## BaNaSb in P-62m, No. 189
r²SCAN+rVV10 results
electron band mass: 0.37 m₀

## C14H16MnN2O6 in P21/c, No. 14
r²SCAN+rVV10 results
electron band mass: 4.20 m₀

## Cs3Cr2I9 in R-3c
r²SCAN+U+rVV10 results
electron band mass: 9.40 m₀

## C18H13Cl2NO3 in P-1, No. 2
r²SCAN+rVV10 results
electron band mass: 5.60 m₀

## PaSrO2N in I4/mcm, No. 140
r2SCAN meta-GGA results
electron band mass: 6.30 m₀

## Ba3CaNb2O9 in P-3m1
r2SCAN meta-GGA results
electron band mass: 1.00 m₀

## CoBaIO6 in P312, No. 149
r2SCAN meta-GGA results
electron band mass: 2.40 m₀

## Ga2AuRbBr8 in P-3, No. 147
r²SCAN+rVV10 results
electron band mass: 0.35 m₀

## Ir2Sm5O12 in C2/m, No. 12
r2SCAN meta-GGA results
electron band mass: 34.00 m₀

## LiY2TaO6 in R3
r2SCAN meta-GGA results
electron band mass: 5.50 m₀

## ZnHfPN in R-3m, No. 166
r2SCAN meta-GGA results
electron band mass: 0.71 m₀

## SnS2 in I-42d, No. 122
r²SCAN+rVV10 results
electron band mass: 0.34 m₀

## Ca2RbCl5 in Immm, No. 71
r²SCAN+rVV10 results
electron band mass: 0.96 m₀

## ScAg2F5 in Pnma, No. 62
r2SCAN meta-GGA results
electron band mass: 0.54 m₀

## ZnRb2Br4 in P21/c, No. 14
r²SCAN+rVV10 results
electron band mass: 0.38 m₀

## MnCu2K2Br6 in C2/m, No. 12
r²SCAN+U+rVV10 results
electron band mass: 0.42 m₀